Simulation summary

Crystal; Space group; System; Theory; Remark; Result; experimental value
tantalum niobium sulfide (TaNb5S8); Pm; -; PBEsol; -; formation energy from the elements -1.3 eV atom⁻¹; -
zirconium niobium germanide (Zr3Nb2Ge3); P63/mcm; In_{Ge} center, 1 of 12 replaced; r²SCAN; -; "length of lattice vector a 7.970 Å; cell parameter along the c axis 5.461 Å; ⟨dNN⟩ (dopant site, 11-fold coordination) 2.947 Å; ΔV_atom/V_atom 1.223 %"; -
hafnium niobium silicide (HfNb2Si2); P4/mbm; (100) face, 10.2 Å slab; LDA; doubtful: it includes the strain energy of another functional's geometry; surface energy per unit area 2.9 J m⁻²; -
La6PtZn5; Cmmm; -; SevenNet-0 (machine-learned potential); -; "modulus of rigidity (Hill average) 12.13 GPa; E_VRH 33.95 GPa; Voigt-Reuss-Hill Poisson ratio ν_VRH 0.399; speed of sound (longitudinal, polycrystalline) 3.181 km/s; speed of sound (shear waves, polycrystal) 1.303 km/s; θD from the mean sound velocity 147.8 K"; -
NbIr; P4/mmm; Sn substituting for Ir, 1 in 16; r²SCAN+SOC; doubtful: it includes the strain energy of another functional's geometry; substitution energy E_sub 0.7 eV; -
epsilon-FeSi; P213; -; PBEsol+DMFT; -; "maximum long-time d-shell magnetic moment in the paramagnetic phase 0.268 μB; largest instantaneous d-shell magnetic moment 1.600 μB"; -
Al3Ga2As4Sb; Imm2; (010) face, 8.2 Å slab; r²SCAN; -; E_vac − E_VBM 5.1 eV; -
ScHfPtPd intermetallic; F-43m; neutral V_{Pd} center, supercell size: 32 atoms; MVS; -; DOS near EF (about ±0.4 eV) 0.801 states/eV per atom; -
hafnium aluminum carbide (Hf4AlC3); P63/mmc; -; HSE06; -; formation energy from the elements -0.9 eV atom⁻¹; -
CuZnTe2; P3m1; (11-20) surface, 8.3 Å film; r²SCAN; -; "average nearest-neighbor distance 2.531 Å; slab thickness between the outermost nuclei 6.995 Å; minimum interatomic distance 2.483 Å"; -
copper tungsten oxide (Cu2WO5); C2/m; P_{O} center (4-fold site), 1 of 20 replaced; PBEsol; -; substitution energy E_sub 1.8 eV; -
titanium aluminum niobium carbide (TiAlNb2C4); C2/m; (010) face, 4.6 Å slab; PBEsol; -; surface energy per unit area 3.5 J m⁻²; -
Ge4SSeTe2; R3m; neutral O interstitial, 32-atom cell, from the pure elements; HSE06; doubtful: it includes the strain energy of another functional's geometry; formation energy E_f -0.4 eV; -
niobium molybdenum germanide (Nb6Mo5Ge); Immm; (001) face, 6.8 Å slab; HSE06; -; DOS near EF (about ±0.2 eV) 0.838 states/eV per atom; -
magnesium zinc telluride (MgZn3Te4); Amm2; Ag_{Zn} center (site 2 of 2), 1 of 12 replaced; r²SCAN; -; substitution energy E_sub 1.5 eV; -
WVGeSi3; P4mm; (110) face, 6.8 Å slab; HSE06; -; theoretical band gap Eg 0.0 eV; -
cubic Cu3N; -; Co_{Cu} center, 1 of 24 replaced; r²SCAN; -; "total spin magnetic moment of the cell 2 μB; largest atomic spin magnetic moment 1.724 μB"; -
Ba2AuZn3 intermetallic; Fmmm; Cu_{Au} center, 1 of 4 replaced; r²SCAN; -; "length of lattice vector a 9.156 Å; b lattice parameter 9.282 Å; cell parameter along the c axis 15.78 Å; ⟨dNN⟩ (dopant site, 3-fold coordination) 2.577 Å; ΔV_atom/V_atom -0.559 %"; -
CaMg2MnSe4; Fmmm; neutral Mg vacancy, 32-atom cell, from the pure elements; r²SCAN; -; formation energy E_f 3.6 eV; -
cobalt platinum fluoride (CoPtF6); R-3; Cr_{Co} center, 1 of 4 replaced; B3PW91; doubtful; theoretical widest band gap in the vicinity of the Fermi level 1.235 eV; -
rubidium potassium selenide (RbKSe5); Cm; (010) face, 12.6 Å slab; r²SCAN; -; surface energy per unit area 0.3 J m⁻²; -
lutetium titanium oxide (Lu2Ti2O7); C2/m; Hf_{Lu} center, 1 of 6 replaced; AM05; -; "total spin magnetic moment of the cell 1 μB; largest atomic spin magnetic moment 0.331 μB"; -
Sr4IrO6; R-3c; Te substituting for Ir, 1 in 4; PET-OMat-S (machine-learned potential); -; substitution energy E_sub -1.1 eV; -
Cs2MoF6; P-3m1; Ba substituting for Cs, 1 in 6; PBEsol; -; total spin magnetic moment of the cell 7 μB; -
PbTiO3; C2/m; (010) surface, 3.8 Å film; PBEsol; -; theoretical minimum direct energy gap 2.987 eV; -
CsIBr; Cm; -; HSE06; -; θD from the mean sound velocity 59.08 K; -
lutetium vanadium oxide (LuVO4); P2/c; (001) face, 10.1 Å slab; HISS; -; theoretical band gap Eg 4.5 eV; bulk LuVO4 (I41/amd): band gap 3.8 eV (single crystal)
Ra2TeF2; I4/mmm; -; r²SCAN+D3(BJ)-ATM; doubtful; hole conductivity effective mass (directional harmonic mean) 0.695 m0; -
Sn3Nb2S7Se3; Cm; isolated sheet, 1L; rVV10; -; electron affinity χ 5.6 eV; -
InSb-IV; Cmcm; S_{Sb} center (6-fold site), 1 of 12 replaced; r²SCAN; -; DOS near EF (about ±0.4 eV) 0.382 states/eV per atom; -
potassium mercury thallium telluride (KHgTlTe); F-43m; (110) face, 8.5 Å slab; vdW-DF-cx; doubtful: the cells may differ in a second way, such as a distortion that only some of them made, so their differences needn't come from the stated change; electron affinity χ 2.5 eV; -
RuPtNi2Al4 intermetallic; P4/mmm; Cu_{Ni} center (site 1 of 2), 1 of 8 replaced; HSE06; -; DOS near EF (about ±0.4 eV) 0.280 states/eV per atom; -